Calculated properties

Crystal & Symmetry & System & Theory & Result \\
\hline
Ti2TaBi & P4/mmm & - & PBEsol & lowest optical phonon at the zone centre (negative if imaginary) 102.1 cm⁻¹ \\
KBa2BiO5 & Immm & N substituting for O (next to 1 Bi), 1 in 20 & r2SCAN & substitution energy 4.85 eV \\